First-principles data

[HISS] Sr5O4 (space group I4/m), W substituting for Sr (5-fold site), 1 in 20: theoretical maximum bandgap in the neighbourhood of the Fermi energy = 0.665 eV, theoretical energy of the lowest unoccupied state relative to the highest occupied state = 0.665 eV, total spin moment ms of the cell = 4 μ_B
[r2SCAN+rVV10] SnS (space group P4/m), Se substituting for S (site 1 of 2), 1 in 16 (remark: doubtful: it includes the strain energy of another functional's geometry): ΔE_sub = 0.17 eV
[GGA-PBEsol] Cd3ZnHgSTe4 (space group P1, #1): ΔH_mix relative to HgZn4STe4 (I-4) and HgCd4STe4 (I-4) = 0.915 meV/atom
[HSE] WMg3O6 (space group P21/c, #14), (001) surface, 11.3 Å slab: average nearest-neighbour interatomic distance = 1.927 angstrom, slab thickness d between the centres of the outermost atoms = 11.17 angstrom, shortest interatomic distance = 1.818 angstrom
[optPBE-vdW] MnP-type NiSi, neutral Si-on-Ni antisite (Si_Ni), supercell size: 32 atoms: density of states within about 0.4 eV of the Fermi energy = 0.340 states/eV per atom
[PBEsol+DMFT] D03 Fe3Ge, Cu dopant on a Fe site (Cu_Fe) (next to 8 Fe), doped with 16.7% copper: maximum long-time d-shell magnetic moment in the paramagnetic phase = 2.324 μ_B, largest equal-time local magnetic moment of any d shell = 2.598 μ_B
[r²SCAN] ZnPt3Ti2 (space group C2/m, #12), (100) surface, 8.2 Å slab: density of states within about 0.2 eV of the Fermi energy = 0.524 states/eV per atom, spin polarisation in the vicinity of the Fermi level = 20.08 %, largest atomic spin magnetic moment = 0.605 μ_B
[r2SCAN+D3(BJ)] HfSe2, Te dopant on a Se site (Te_Se) in a sheet, 1 out of 32: E_vac − E_CBM = 4.92 eV